Simulation summary

A defect pair of a substitutional Pt atom and the O interstitial in c-Si (charge +1, spin 1/2, about Cs symmetry, nucleus: Si with 4 Si at 2.35 to 2.37 Å, 4.01 Å from the atom with the most spin, mean of 2 alike) was studied in DD-PBE0 on HSE06 geometries (remark: probably depends on the cell's size; the isotropic part lacks core polarization), where its isotropic hyperfine constant a(²⁹Si) equals -11.4 MHz and its ²⁹Si dipolar hyperfine coupling T (A∥ = a$_{iso}$ + 2T) equals -3.87 MHz.